transition-state theory on r2SCAN+rVV10 gives the reaction Mo(NtBu)2(NMe2)2 → Mo(NtBu)2(NMe2)* + NMe2* (Mo(NtBu)2(NMe2)2 = bis(tert-butylimido)bis(dimethylamido)molybdenum) at a full inhibitor layer of butanal (bound by butanal → C4H7O* + ½ H2; 4.0 per nm²) on clean tungsten (110) surface (10 Pa gas pressure, 1.48 nm² cell) (remark: not checked against measurements; a structure isn't fully relaxed; from a constrained structure, not a true saddle; the inhibitors move aside, over an unknown barrier; with estimated vibrations) a log10 of the pre-exponential factor for the reaction from the adsorbed state in s⁻¹ at 250 °C of 9.3 and a decadic logarithm of the rate coefficient in s⁻¹ for reaction out of the adsorbed state at 250 °C of -34.5.